DFT results

r²SCAN run on Mo(110)/monoclinic HfO2(010)/Mo(110) heterostructure with 5.6 added O atoms per nm² and La replacing one Hf atom, monoclinic HfO2 region, 8.0 Å away from the last atomic plane of the electrode at interface 1, bonded to 7×O, 9.4×10¹³ cm⁻² (remark: one site in one model) finished: defect charge state q at the Fermi level of the electrode = -1 e, number of electrons transferred from the defect to the electrode (Bader) = -0.39, charge state of the La atom by Bader charge partitioning = 2.14 e, nearest-neighbor distance of the La atom, to O = 2.24 Å
r2SCAN+rVV10 run on amorphous SiO2 surface at a coverage of 4.1 Si-CH3 groups per nm², Sn atom (in a molecule with no bond to the surface; bonded to 4 N) of intact adsorbed Sn(NMe2)4, adsorbed at an areal density of 0.69/nm² (remark: one small patch, and a learned potential made the glass) finished: minimum bond distance r_min(Sn–N) = 2.02 Å, largest bond length d(Sn–N) = 2.03 Å, vertical position with respect to the top non-H surface atom prior to adsorption = 1.8 Å
r2SCAN ΔSCF on r2SCAN+rVV10 geometries run on gaseous triisopropylgallium (Ga(iPr)3), Ga atom (bonded to 3 C), isolated molecule (remark: its lab check passed, but lacked some of these elements) finished: shift in gallium 2p3/2 core-electron binding energy (ΔCEBE) from Ga bonded to 3 C in the free Ga(CH₃)₃ molecule = -0.62 eV, initial-state part of the Ga 2p3/2 shift (relative to Ga bonded to 3 C in gaseous GaMe3) = -0.12 eV, final-state (screening) part of the Ga 2p3/2 shift (relative to Ga bonded to 3 C in gaseous GaMe3) = -0.50 eV
PBE0-D3(BJ)//ωB97X-D3(BJ) run on electron-impact dissociative attachment of CH3 gas forming CH2 and H⁻ (remark: not checked against measurements) finished: 0 K thermochemical threshold energy = 4.04 eV